CdMnSn2O6 (R3) by r2SCAN -> bulk modulus 155 GPa
Zn2SiO5 (Imm2) by r2SCAN -> bulk modulus 102 GPa